Simulation summary

Crystal  Case  Method  Remark  Classical barrier for electron capture at charge state +3 (configuration-coordinate diagram) [eV]  Electron capture barrier from Marcus theory (initial charge state +3) [eV]
monoclinic HfO$_2$  As substitutional on O, oxygen site having 3 hafnium neighbours, mean distance 2.08 Å, excess of spin-up over spin-down worth 0 μB at charge +3 and 1 μB at charge +2, charge +3 relaxed to a metastable form  DD-r2SCAN  it has rearranged away from the named sites; one charge is never the lowest (negative U); such barriers missed their lab check, and real ones can be far lower  1.68  0.51